First-principles data

[PBE] tetrataenite (FeNi), (110) surface plane, 7.1 Å slab: net magnetic moment μ = 1.7 μ_B/atom
[LDA] A-Gd2O3 (0001) surface, 5.8 Å slab: net magnetic moment μ = 2.8 μ_B/atom
[PBE] CoHfSi (F-43m, no. 216): net magnetic moment μ = 0.3 μ_B/atom
[LDA] NiSi2, thin (111)-oriented layer, thickness ~9 Å, W replacing the outermost Si atoms: net magnetic moment μ = 0.0 μ_B/atom
[PBEsol] FeCo3 (111) surface (Pm-3m, no. 221), 4.0 Å slab: net magnetic moment μ = 1.9 μ_B/atom
[revPBE] wüstite (FeO): net magnetic moment μ = 2.0 μ_B/atom
[PBE] Fe2O3 (0001) surface (R-3c, no. 167), 6.6 Å slab: net magnetic moment μ = 0.9 μ_B/atom
[r2SCAN] L12 Cu3Fe (remark: not the ground state): net magnetic moment μ = 0.7 μ_B/atom
[rev-vdW-DF2] NbCrSe4 (Pmn21, no. 31): net magnetic moment μ = 0.4 μ_B/atom
[r2SCAN] TaCrO4 (110) surface (I41md, no. 109), 9.3 Å slab: net magnetic moment μ = 0.5 μ_B/atom
[PBEsol] Al4NiCo3 (Im-3m, no. 229): net magnetic moment μ = 0.1 μ_B/atom
[PBE] Fe7Ta6 mu phase: net magnetic moment μ = 0.7 μ_B/atom